Q: What does LDA give for TiWC₂ [No. 25]?
A: The density of states within about 0.4 eV of the Fermi level is 0.761 states/eV per atom.

Q: What does PBEsol give for a Ni₃Sr₂(110) slab [No. 64] (4.5 Å thick film)?
A: The work function is 1.95 eV.

Task: estimate the PET-OMat-S (machine-learned potential) result for BaSrMg2In6 [C222].
Answer: energy of formation -0.35 eV per atom

Q: What does PBEsol give for a slab cut parallel to the (010) plane of ZnBaP (thickness ≈ 12 Å, indices referred to the ordered cell, Cu substituted for the outermost Zn)?
A: The electron affinity is 2.38 eV.

Q: What does HSE06 give for a neutral vacant Cs site in NiPt₂Cs₂Se₄ [No. 69] (pure-element reservoirs, 36-atom supercell) (remark: doubtful: it includes the strain energy of another functional's geometry)?
A: The defect formation energy is 2.91 eV.

Q: What does HSE06 give for a SnInAg(112̄0) slab [No. 160] (8.4 Å thick film)?
A: The calculated band gap is 0.00 eV.

Task: estimate the MVS result for a (10-10) film of Y3PTe2 (about 11 Å thick (on the ordered crystal's own axes), with S for the outermost Te).
Answer: work function 3.26 eV

Task: estimate the HSE06 result for a TaTiAlO₆(100) slab [No. 102] (4.6 Å thick film).
Answer: calculated band gap 4.97 eV